Simulation summary

CdF2 (P42/mnm) | PBE+U | static dielectric constant 7.4 [experiment: CdF2 (Fm-3m): static permittivity = 8.33 (300 K, at 0.1-10 MHz)]
AlTaO4 (Cmmm) | GGA-PBEsol | static dielectric constant 39.8
cubic perovskite CsCaF3 (Pm-3m), +3.38% shear strain between [110] and [001] | GGA-PBEsol | static dielectric constant 9.6
wurtzite MgTe (P63mc), -1% biaxial strain in the (0001) plane | GGA-PBE | static dielectric constant 7.9 [experiment: unstrained MgTe (β, wurtzite, P63mc): static permittivity = 6.1]
WMoS4 (Pm, No. 6), -0.5% biaxial strain in the (001) plane | PBE+D3(BJ) | static dielectric constant 12.4
HfTi3O8 (Cmmm, No. 65), on the lattice of GeTi3O8 | GGA-PBEsol | static dielectric constant 74.5
Li2ZrN2 (P-3m1, No. 164), -1.5% uniaxial strain along [11-20] | GGA-PBEsol | static dielectric constant 32.9
MgO (Fm-3m), +1% uniaxial strain along [111] | GGA-PBEsol | static dielectric constant 10.2 [experiment: unstrained MgO (cubic, Fm-3m): static permittivity = 9.65 (298 K)]